GaAlAs (Ga content 10.9%) in No. 216, substitutionally disordered alloy; hybrid DFT (HSE06); bandgap calculated with spin–orbit coupling (SOC): 1.98 eV; calculated E_g (direct): 2.64 eV; calculated E_g bowing factor: 0.08 eV
tetragonal Sc2TeO6 in No. 136, H_i; r2SCAN with HSE06 band edges; free-to-bound emission linewidth at room temperature (hole capture in charge state -1): 0.69 eV
monoclinic BiIn2GaS6 in No. 11, V_Ga; DD-RSH-CAM (remark: further charges may be stable); (3+/+) thermodynamic transition level above the valence band edge: 1.17 eV; (3+/+) thermodynamic transition level below the conduction band edge: 1.83 eV; (+/-) thermodynamic transition level above the valence band edge: 1.68 eV; (+/-) thermodynamic transition level below the conduction band edge: 1.32 eV; (-/3-) thermodynamic transition level above the valence band edge: 1.83 eV; (-/3-) thermodynamic transition level below the conduction band edge: 1.17 eV
cubic ordered Mg0.25Cd0.75S in No. 215, Li_Mg; r2SCAN+rVV10 with HSE06 band edges; (+/0) thermodynamic transition level above the valence band edge: 0.33 eV; (+/0) thermodynamic transition level below the conduction band edge: 2.36 eV; (0/-) thermodynamic transition level above the valence band edge: 0.50 eV; (0/-) thermodynamic transition level below the conduction band edge: 2.20 eV
Mg2CdZnSe4 in I-42m, (001) surface, ending in half a plane of Mg over 2 Se, from the bulk band edges; r2SCAN+rVV10; electron affinity χ: 5.16 eV
Sc2WMn3 in C2/m, (001) surface, ending in half a plane of Mn over Sc; DFT (r2SCAN); outward relaxation of surface Mn atoms relative to the slab center: 0.02 Å
rhombohedral Ba3V2O8 in No. 166, (0001) facet, top layer Ba, then 3 O; DFT (r2SCAN); isotropic surface stress f (tensile positive): 0.7 N/m
low clinoenstatite MgSiO3, Mg_Si, 4e site at (0.05, 0.16, 0.82), most favorable growth conditions for the defect; r2SCAN with HSE06 band edges; formation energy at the VBM for charge state +2: 2.77 eV; formation energy at the VBM for charge state +1: 3.11 eV; formation energy at the VBM for charge state -1: 5.82 eV; formation energy at the VBM for charge state -2: 8.76 eV